Simulation summary

At the r2SCAN+rVV10 level, C4Cl4S3 (space group P-1) shows a ΔH$_{f}$ of 0.0 eV per atom.

At the PET-MAD-S 1.6 (machine-learned potential) level, tetragonal Hf$_{2}$Ti$_{2}$IrCu (space group #123) shows a ΔH$_{f}$ of -0.4 eV per atom.

At the GGA-PBEsol level, tetragonal VGe$_{2}$ (space group #139) shows a ΔH$_{f}$ of -0.2 eV per atom.

At the PET-OMAD-S (machine-learned potential) level, MoPt3Se5Te3 (space group P3m1) (remark: doubtful: it includes the strain energy of another functional's geometry) shows a ΔH$_{f}$ of -0.3 eV per atom.

At the BEEF-vdW level, hexagonal YHf$_{3}$N$_{4}$ (space group #194) shows a ΔH$_{f}$ of -1.7 eV per atom.

According to HSE06, tetragonal AuPd$_{4}$ (space group #139) (remark: doubtful: it relaxed to a cell whose proportions differ from the given one's by over 8%) has a ΔH$_{f}$ of 0.0 eV per atom.

At the BEEF-vdW level, monoclinic Sr$_{2}$Cu$_{2}$SnSe$_{5}$ (space group #12) (remark: doubtful: it includes the strain energy of another functional's geometry) shows a ΔH$_{f}$ of -0.9 eV per atom.

At the BLYP level, monoclinic ordered Ba$_{0.5}$Ca$_{0.5}$RhO$_{4}$ (space group #5) (remark: doubtful: it includes the strain energy of another functional's geometry) shows a ΔH$_{f}$ of -1.5 eV per atom.

According to SCAN, NbIrCoAl (space group P42/mmc) (remark: doubtful: it includes the strain energy of another functional's geometry) has a ΔH$_{f}$ of -0.7 eV per atom.

According to r²SCAN, hexagonal La$_{2}$PdNiSb$_{2}$ (space group #187) has a ΔH$_{f}$ of -1.1 eV per atom.

At the PET-OMat-S (machine-learned potential) level, Rb2CuNiCl6 (space group P-3m1) shows a ΔH$_{f}$ of -1.3 eV per atom.

According to SevenNet-0 (machine-learned potential), TiSnPtSe6 (space group P3m1) (remark: doubtful: it includes the strain energy of another functional's geometry) has a ΔH$_{f}$ of -0.6 eV per atom.